Q: What does DFT-r2SCAN give for MgZr3Al3 (P-6m2, No. 187)?
A: The density is 4.60 g/cm³, the energy above competing phases is 119 meV/atom, the cohesive energy is 4.57 eV/atom and the states at Fermi level is 0.58 per eV per atom.